Simulation summary

K3Cu2HP4O14 in P-1, triclinic was studied in r2SCAN+U, where its electron occupation of the 3p subshell per phosphorus atom equals 1.1, its mean energy of the filled phosphorus 3p states measured from the valence band edge equals -5.20 eV, its electron occupation of the 2p subshell per oxygen atom equals 5.1 and its mean energy of the filled oxygen 2p states measured from the valence band edge equals -2.84 eV.
Pd6SnBi in P4/mmm, tetragonal was studied in r²SCAN, where its volume equals 16.6 Å^3/atom.